CuFr2Cl5 (I4mm); r2SCAN+rVV10; distance to the next valence band: 0.25 eV
Mg3HgCl8 (R-3m); r2SCAN+rVV10; distance to the next valence band: 0.00 eV